Computed values

r2SCAN+rVV10 run on Si(001)-2×1 surface without adsorbates, band of the rock of GeH2 bonded to Ge (mixed with the wag of H bonded to Ge and Si; rock of GeH2 bonded to two Ge; one mode per cell) at the reacting site after the step Ge2H6(g) → Ge2H5* + H* (at the two atoms of one dimer (bare Si and bare Ge)), slab model with a cell area of 2.4 nm² (remark: not checked against measurements; the product may have lower forms) finished: infrared intensity (per cell, field normal to the surface) = 0.2 km/mol
r2SCAN on r2SCAN+rVV10 geometries run on clean Ta(110) surface, surface Ta atom (bonded to 10 Ta, and to 2 O of the adsorbate; 0.1 Å above the adsorbate-free surface's top heavy atom; one of 2 alike) beside reacted O3 (split into 3 × O (on Ta)), coverage 0.81 × 10¹⁴ cm⁻² (remark: other products may be lower) finished: Bader charge of Ta (ground state) = 0.73 e, Bader charge of Ta (with the core hole, counting its charge) = 0.04 e
RPBE//rev-vdW-DF2 run on CH3CH2OH on the (111) surface of rhodium precovered with 3.0 CH2CHCH2 species per nm², periodic surface cell of 1.01 square nanometres (remark: the same calculation in rev-vdW-DF2 missed its lab check on clean surfaces) finished: adsorption energy (negative if bound) = 0.32 eV
r2SCAN+rVV10 run on orthorhombic Pca2₁ ZrO2, (101) film, 0% biaxial strain, homogeneous switching with exchange of the polar and spacer layers (remark: not checked against measurements; another path to the same state is lower) finished: switching barrier = 75.8 meV per formula unit
HSE06-D3(BJ)//r2SCAN+rVV10 run on hydroxylated α-Al2O3(0001), with 15.3 bridging OH per nm², reaction O-H* + P(NMe2)3 → O-P(NMe2)2* + HNMe2 (first ligand exchange), 1.37 nm² cell (remark: r2SCAN+rVV10 missed its lab check on barriers; a lower path may exist) finished: activation barrier (from the adsorbed state) = 2.45 eV, transition-state energy (relative to the separated reactants) = 1.48 eV, reverse barrier (from the adsorbed products) = 2.67 eV, overall barrier (largest rise from any state to a later one, desorption included) = 2.45 eV
rev-vdW-DF2 on r2SCAN+rVV10 geometries run on hydrogenated amorphous carbon (a-C:H) with 36% H (modelled as C96H54), reaction C=C + NH3 → C(NH2)-CH of one molecule with one C=C bond, at one 1.32 Å bond picked as typical, with the attacked C bonded to 3 C, and the double bond's other C to 3 C at angles of 116° and 126° to the bond (remark: barely checked against measurements; the glass is a bond-switching model; probably about 0.2 eV too low, to judge by coupled cluster on molecules) finished: transition-state energy (relative to the free gas and the empty glass) = 2.95 eV, activation barrier (from the molecule's lowest state beside the bond) = 3.34 eV
r2SCAN run on V_O–NH complex near the a-Al2O3/β-Ga2O3(-201) interface, distance into β-Ga2O3 from interface 1: 1.1 Å (remark: one site in one model; a metastable level in HSE06; the passivant doesn't stay bonded at the defect; includes a wider rearrangement of the stack; the same calculation in HSE06 missed its lab check) finished: transition level above valence band of β-Ga2O3 (+2/+1) = 1.07 eV, transition level above valence band of β-Ga2O3 (+1/0) = 0.25 eV
DD-r2SCAN run on GaN, pair made of B on the Ga site and Li on the Ga site, total spin moment of 1 μB in the +1 charge state and 0 μB in the 0 charge state, with a metastable structure in the 0 charge state (remark: the same atoms are lower as another defect; such values missed their lab check) finished: vertical emission energy if radiative (electron capture at charge +1) = 0.71 eV, vertical photoionization energy (electron release from charge 0) = 3.18 eV, vertical emission energy if radiative (hole capture at charge 0) = 0.51 eV, vertical photoionization energy (hole release from charge +1) = 2.98 eV
LAK on r2SCAN geometries run on amorphous In2O3, In atom (bonded to 6 O at 2.14 to 2.19 Å), defect-free, quenched sample 7 (remark: such values missed their lab check, which had only other elements; a learned potential made the glass) finished: quadrupole coupling C_Q of ¹¹⁵In = 85 MHz
DD-r2SCAN run on 4H-SiC (P63mc), pair made of Al on the Si site and B on the C site, ground-state configuration in each charge state (remark: not checked against measurements) finished: relaxation volume (charge +4, Fermi level at the valence band top) = 0.5 Å³, relaxation volume (charge +4, Fermi level at the conduction band bottom) = 2.5 Å³, slope of the formation energy with tensile biaxial strain in the (001) plane (charge +4, Fermi level at the valence band top) = -147 meV/%, slope of the formation energy with tensile strain under uniaxial stress along [100] (charge +4, Fermi level at the valence band top) = -58 meV/%
PBEsol + Landauer transport run on Sn at the Σ5 (210)[001] symmetric tilt grain boundary in bcc W, occupying W lattice sites, 1.11 solutes per nm² (remark: the same calculation in r2SCAN missed its lab check on pure metals' clean boundaries; may not be converged) finished: specific resistance added to the clean boundary's = 0.040 fΩ m², specific resistance = 1.37 fΩ m², mean electron reflection probability = 56.2 %, Landauer conductance per area = 0.4093 ×10¹⁵ S/m²
r2SCAN+rVV10 run on OH-terminated α-cristobalite SiO2(101) with 4.9 single Si-OH groups per nm², band of the antisymmetric Hf-Cl stretch of Cl bonded to Hf (one mode per cell) at the reacting site before the step O-HfCl3* + H2Se → O-HfCl2(SeH)* + HCl (earlier: HfCl4 binds at O-H and loses Cl as HCl), slab model with a cell area of 1.6 nm² finished: mean length of the stretching bonds = 2.367 Å, Cartesian force constant between the bond's two atoms (along the bond) = 12.0 eV/Å²
r2SCAN run on amorphous InGaZnO4 generated with a cooling rate of 3 K/ps, O atom (bonded to 1 Ga and 3 Zn; 2.79 Å from the defect) at an O vacancy with one H 4.4 Å away (charge +1; as H on metal; the missing O was bonded to 2 Ga and 1 Zn; the metals nearest to the vacant site are Ga at 1.8 Å, Ga at 2.0 Å, Zn at 2.7 Å, Zn at 2.9 Å and Zn at 3.2 Å) (remark: not checked against measurements; a learned potential made the glass; without the cell's charged background, about 0.2 eV higher per unit of positive charge; with the core hole its sign may differ) finished: initial-state O 1s binding-energy shift (relative to its element's mean in the defect-free film) = -0.02 eV, initial-state O 1s binding-energy shift (relative to the same atom without the defect) = -0.33 eV
r2SCAN+rVV10 run on NiSi(010) (Pnma, b < a and b < c) with 21.3 O atoms per nm² adsorbed on the clean surface, in-plane supercell area: 1.13 nm2 (remark: a rebuilt layer, which a real surface needn't reach; the starting surface has a lower form) finished: mean Bader charge (added O bonded to 2 Si, with at least one of those over 0.6 Å above it) = -1.69 e, mean O-Si bond length (added O bonded to 2 Si, with at least one of those over 0.6 Å above it) = 1.631 Å
RPBE on r2SCAN geometries run on trigonal Nb2N (P-31m), Mn on the Nb site, chemical potentials bounded by the elemental phases or spontaneous vacancy formation, competing compounds not considered (remark: not checked against measurements) finished: solution energy (Nb-rich, Mn from bulk Mn) = 1.45 eV, solution energy (N-rich, Mn from bulk Mn) = 0.23 eV
RPBE run on Ru (P63/mmc), ordered Cd-for-Ru substitution (1 per 16 Ru sites), cell formula Ru15Cd, SG P-6m2, charge 0, tensile axis [0001], other σ_ij = 0 finished: true tensile stress (at 1% tensile strain) = 4.11 GPa, true tensile stress (at 2.5% tensile strain) = 9.75 GPa, true tensile stress (at 5% tensile strain) = 17.7 GPa, true tensile stress (at 7.5% tensile strain) = 23.1 GPa, true tensile stress (at 10% tensile strain) = 25.6 GPa, true tensile stress (at 12.5% tensile strain) = 26.7 GPa
ωB97M-V/SMD//B3LYP-D4 run on second intermediate in the aqueous cleavage of the Hf-O bond of Hf(OH)3-OY(OH)2(H2O) (a cluster model of doped or mixed HfO2) by H3PO4, 3 further explicit waters, etchant at 1 mol/L, a path on which the metal first binds the new group; at this point: with the bond whole and a new group other than water on the metal finished: Hf-O Wiberg bond order (bond to the leaving group) = 0.25, intrinsic atomic orbital charge on the central Hf = 1.73 e, intrinsic atomic orbital charge on the leaving O = -0.68 e
r2SCAN on HSE06 geometries run on HfZrO4 (Pc), Pt on Hf's site, polar orthorhombic phase, Hf and Zr in alternate (001) planes, charge -1, spin 1/2, about C1 symmetry, nucleus: O with 2 Zr at 1.99 to 2.09 Å and 1 Pt at 2.20 Å, 2.2 Å from the atom with the most spin (remark: in a test radical the isotropic part was over 25% off the all-electron value) finished: isotropic ¹⁷O hyperfine coupling a = -104 MHz, axial ¹⁷O hyperfine coupling b (A∥ = a + 2b) = -32.7 MHz
r2SCAN ΔSCF on r2SCAN+rVV10 geometries run on hydroxylated monoclinic HfO2(001) surface (7.6 bridging OH/nm²), C atom (in C11H24N3Zr; bonded to H, 2 C and Zr) of reacted ZrCp(NMe2)3 (turned into C11H24N3Zr (with H from the slab, on Hf and O)), coverage 0.95 × 10¹⁴ cm⁻² (remark: not checked against measurements; other products may be lower) finished: core-level C 1s binding-energy shift (relative to C bonded to H, 2 C and Zr in gaseous ZrCp(NMe2)3) = -1.29 eV, initial-state part of the C 1s shift (relative to C bonded to H, 2 C and Zr in gaseous ZrCp(NMe2)3) = -0.12 eV, final-state (screening) part of the C 1s shift (relative to C bonded to H, 2 C and Zr in gaseous ZrCp(NMe2)3) = -1.17 eV
RPBE on rescaled rev-vdW-DF2 geometries run on Ti_Mo in Mo(111) (site depth 0.7 Å) (remark: the same calculation in rev-vdW-DF2 missed its lab check on pure metals) finished: substitution energy (Ti taken from solid Ti, Mo returned to solid Mo) = -0.39 eV, segregation energy (from the like site 5.2 Å deep, negative if this site is favored) = 0.13 eV
PBEsol run on β-Si3N4(0001) with NH2 and NH coverages of 6.0 and 6.0 nm⁻², band of the antisymmetric Hf-N stretch of NH2 bonded to Hf (mixed with the rock of NH2 bonded to Hf; the lower in wavenumber of 2 such; one mode per cell) at the reacting site after the step N-H* + N-Hf(NH2)3* → (N)2Hf(NH2)2* + NH3 (earlier: HfCl4 binds at N-H and loses Cl as HCl, then NH3 replaces the grafted group's Cl with NH2, releasing HCl (three times)), slab model with a cell area of 1.5 nm² (remark: not checked against measurements; the product may have lower forms; rough, from few k-points) finished: infrared intensity (per cell, summed over both in-plane directions) = 84 km/mol
rev-vdW-DF2 run on bare RuAl(110) surface, ordered monolayer of the alcohol C18H38O (R-OH → RO* + ½ H2, R = octadecyl) (remark: not checked against measurements; r2SCAN+rVV10's magnetism here may be an artefact; a small difference, which magnifies errors) finished: reaction energy per added molecule (on going from 3.19 to 3.99 per nm², negative if favourable) = -2.9 eV, reaction energy per added molecule (on going from 3.99 to 5.32 per nm², negative if favourable) = -2.3 eV
HSE06 (partly with r2SCAN force constants) + T-matrix and Boltzmann transport run on cubic AlP, Ru on the Al site, charge state +1, free-carrier scattering neglected (remark: the same calculation in r2SCAN missed its lab check on dopants that give free carriers; the defect's scattering is probably a little low) finished: lattice thermal conductivity at 300 K (1e17 defects/cm³) = 105 W/(m K), lattice thermal conductivity at 300 K (1e18 defects/cm³) = 103 W/(m K), lattice thermal conductivity at 300 K (1e19 defects/cm³) = 89.1 W/(m K), lattice thermal conductivity at 300 K (1e20 defects/cm³) = 49.3 W/(m K), lattice thermal conductivity at 300 K (1e21 defects/cm³) = 17.0 W/(m K)
optB86b-vdW on r2SCAN geometries run on hexagonal WC (P-6m2), Hf diffusion via vacancies, on the W sublattice, in a pair with one W vacancy (remark: not checked against measurements; may not be converged with the cell's size) finished: solute-vacancy binding energy (positive if they attract) = 0.55 eV
PBEsol run on F at the coincidence interface of Cu(111) with Ta-terminated rock-salt TaN(111), one solute atom per 0.72 nm², matched at 13:9 surface cells, rotated by 13.9°, TaN strained by -2.3% and -2.3% (remark: the same calculation in r2SCAN missed its lab check; an idealized interface, with no sites tried inside the TaN; the partner has distorted; the conductor would break within itself first) finished: Rice-Wang change in the work of separation per solute atom (negative if embrittling) (solute on the Cu fracture surface) = -1.08 eV
harmonic transition-state theory on RPBE//rev-vdW-DF2 run on reaction Zr(N(CH3)2)2(Cp)* → Zr(N(CH3)2)2* + (Cp)* on Al-terminated D023-ZrAl3(110) (remark: the saddle has no imaginary mode on a rigid slab) finished: log10 of the forward rate constant in s⁻¹ (200 °C) = -9.5, log10 of the forward rate constant in s⁻¹ (300 °C) = -5.4, log10 of the forward rate constant in s⁻¹ (400 °C) = -2.5, log10 of the backward rate constant in s⁻¹ (300 °C, per site at unit coverages) = -3.7
rev-vdW-DF2//r2SCAN+rVV10 run on MeOH adsorbed on bare tetragonal SrTiO3(001), TiO2-ended, molecular adsorption, coverage 0.83 nm⁻² (remark: the real surface's reconstruction is left out) finished: adsorption energy (negative if bound) = -0.98 eV
r2SCAN+rVV10 on r2SCAN geometries run on pristine TiN(100), one impact of a neutral 50 eV Ar atom, incidence along the surface normal, lateral distance 1.08 Å to an N at the top and 1.12 Å to a Ti 0.2 Å below the top, slab temperature 0 K, at peak projectile force (remark: not checked against measurements; one trajectory, not a mean) finished: potential energy (relative to the slab at rest and the projectile far away) = 22.91 eV
HSE06 run on beta-Ga2O3, pair made of C on the O site and Li in an interstitial position, charge 0, spin 1/2, on the O site with 4 Ga at a mean 2.01 Å, about C1 symmetry, nucleus: Ga with 5 O at 1.95 to 2.17 Å and 1 C at 2.05 Å, 2.05 Å from the atom with the most spin (remark: this charge is never the stable one) finished: quadrupole coupling eQVzz/h of ⁶⁹Ga = -36.0 MHz, field-gradient asymmetry η = 0.07, net spin on the atom (in its Voronoi cell) = 0.021 electrons, net s spin on the atom (in its PAW sphere) = 0.004 electrons, net p spin on the atom (in its PAW sphere) = 0.010 electrons, net d spin on the atom (in its PAW sphere) = 0.007 electrons
r2SCAN run on a-In–Ga–Zn–O with cation ratio In:Ga:Zn = 5:1:6, O atom (bonded to 2 In and 2 Zn; 3.69 Å from the defect) at an O vacancy with one H 2.5 Å away (charge -1; as H on metal; the missing O was bonded to 3 In; the metals nearest to the vacant site are In at 1.9 Å, In at 2.2 Å, In at 2.4 Å, In at 2.5 Å and Ga at 3.6 Å) (remark: such values missed their lab check; a learned potential made the glass; it may ionize in a larger cell; metals trap two of the electrons, and in HSE06 such forms are almost never as stable as charge +1; includes a lasting rearrangement of the glass) finished: quadrupole coupling C_Q of ¹⁷O = -2.17 MHz, field-gradient asymmetry η = 0.23
LAK on r2SCAN geometries run on amorphous In-Zn-O with In:Zn = 5:1, O atom (bonded to 3 In at 2.06 to 2.20 Å), sample 3, generated by quenching, no defect introduced (remark: such values missed their lab check; a learned potential made the glass) finished: quadrupole coupling C_Q of ¹⁷O = 3.64 MHz
r2SCAN run on Ge (Fd-3m), ordered Si-for-Ge substitution (1 per 16 Ge sites), cell formula Ge15Si, SG R3m, charge 0, tensile axis [111], other σ_ij = 0 finished: volume change (at 15% tensile strain) = 12.2 %, volume change (at 17.5% tensile strain) = 14.2 %, volume change (at 20% tensile strain) = 16.4 %